{"compound": "a-Co₉B", "method": "r2SCAN meta-GGA", "remark": "a learned potential made the glass", "density (d) [g/cm^3]": 8.666, "CN_avg": 12.38, "mean bond distance [Å]": 2.453, "formation energy relative to the pure elements [eV/atom]": 0.081}
{"compound": "amorphous In16As7Se77", "method": "r2SCAN+rVV10", "remark": "a learned potential made the glass", "mass per unit volume [g/cm^3]": 4.88}
{"compound": "non-crystalline AsSbSe (atomic ratio As:Sb:Se = 19:31:50)", "method": "r2SCAN+rVV10", "remark": "a learned potential made the glass", "density (d) [g/cm^3]": 5.061, "Young's modulus (Y) [GPa]": 18.043, "CN_avg": 2.593, "mean bond distance [Å]": 2.599, "formation energy relative to the pure elements [eV/atom]": -0.101}
{"compound": "non-crystalline Si–Ca–Y–O (25.9 at.% Si, 6.1 at.% Ca, 4 at.% Y and 64 at.% O)", "method": "r2SCAN+rVV10", "remark": "a learned potential made the glass", "mass per unit volume [g/cm^3]": 2.77}
{"compound": "non-crystalline Si–Al–B–O (21.4 at.% Si, 9.6 at.% Al, 4.6 at.% B and 64.3 at.% O)", "method": "r2SCAN+rVV10", "remark": "a learned potential made the glass", "density (d) [g/cm^3]": 2.331, "Young's modulus (Y) [GPa]": 70.974, "⟨CN_cation⟩": 3.920, "mean bond distance [Å]": 1.636, "formation energy relative to the pure elements [eV/atom]": -2.946}
{"compound": "amorphous Al78Si22 oxynitride with 20% N", "method": "r2SCAN+rVV10", "remark": "a learned potential made the glass", "density (d) [g/cm^3]": 3.038, "Young's modulus (Y) [GPa]": 161.888, "⟨CN_cation⟩": 4.374, "mean bond distance [Å]": 1.801, "formation energy relative to the pure elements [eV/atom]": -2.725}
{"compound": "amorphous La75Mg25 oxynitride with 13% N", "method": "r2SCAN+rVV10", "remark": "a learned potential made the glass", "mass per unit volume [g/cm^3]": 5.74}
{"compound": "non-crystalline GeSbTe (atomic ratio Ge:Sb:Te = 14:27:59)", "method": "r2SCAN+rVV10", "remark": "a learned potential made the glass", "density (d) [g/cm^3]": 5.706, "Young's modulus (Y) [GPa]": 20.724, "CN_avg": 2.723, "mean bond distance [Å]": 2.841, "formation energy relative to the pure elements [eV/atom]": 0.016}